Computed values

- Mg1 O6 V2 [C2/m, No. 12], biaxially strained by -2.4% in the (010) plane: HSE06 longest distance from V to its first shell of neighbours 1.990 Å
- Mg3 O8 V2 [Cmce, No. 64], biaxially strained by -1% in the (001) plane: r2SCAN longest distance from V to its first shell of neighbours 1.790 Å, strain normal to the (001) plane 0.740 %
- Rh1 V1 [P2/m, No. 10], biaxially strained by -1% in the (001) plane: r2SCAN longest distance from V to its first shell of neighbours 2.800 Å, strain normal to the (001) plane 0.795 %